{"compound": "bare monoclinic ZrO2(001)", "system": "O atom (in C2H5O; bonded to C, and to Zr of the surface; accepting an H bond from O) of reacted EtOH (split into C2H5O (on Zr) and H (on O)), coverage 0.93 per nm²", "method": "r2SCAN on r2SCAN+rVV10 geometries", "remark": "the surface is metastable, as it has a lower form; other products may be lower", "Bader charge of O (ground state) [e]": -1.25, "Bader charge of O (with the core hole, counting its charge) [e]": -0.73, "adsorbate's gain of Bader electrons with the core hole (which overstates the charge transfer)": 0.29}
{"compound": "baddeleyite-type HfO2", "system": "Sc–vacancy complex (Sc_Hf–V_O), charge -1, on the O site with 4 Hf at 2.14 to 2.25 Å, atom: O with 2 Hf at 2.02 to 2.10 Å and 1 Sc at 2.06 Å, 2.1 Å from the defect", "method": "r2SCAN meta-GGA", "remark": "the vacancy's electrons may be shared out unevenly", "Bader charge of O (ground state) [e]": -1.29, "change in the Bader charge of O (from the perfect crystal) [e]": 0.00}
{"compound": "alpha-Al2O3", "space_group": "R-3c", "system": "Ca on Al's site next to a vacancy of O, charge +1", "method": "r2SCAN meta-GGA", "Bader charge of O (mean over 2 atoms 2.4 Å from the defect's centre) [e]": -1.63, "Bader charge of Al (one atom 2.5 Å from the defect's centre) [e]": 2.48, "Bader charge of O (one atom 2.5 Å from the defect's centre, the lower in value of 2 sorts there) [e]": -1.68, "Bader charge of O (mean over 2 atoms 2.5 Å from the defect's centre, the higher in value of 2 sorts there) [e]": -1.61, "Bader charge of Al (one atom 2.6 Å from the defect's centre) [e]": 2.46, "Bader charge of O (one atom 2.6 Å from the defect's centre) [e]": -1.67}